PBEsol gives Li₄Al₂Ga₂Te₅Se₃ (space group P1, no. 1) an E_f of -0.7 eV per atom.
r²SCAN+rVV10 gives ordered Mg₀.₅Hg₀.₅S (space group Pmc2₁, no. 26) (remark: doubtful: it includes the strain energy of another functional's geometry) an E_f of -1.0 eV per atom.
PBEsol gives K₃InBr₄ (space group I4/mmm, no. 139) an electron band mass of 0.39 m_e.
PBEsol+SOC predicts that Cs₂RuCl₆ (space group Fm3̄m, no. 225) has a maximum atom-resolved spin moment of 1.391 μ_B and a largest absolute orbital contribution to an atom's magnetic moment of 0.303 μ_B.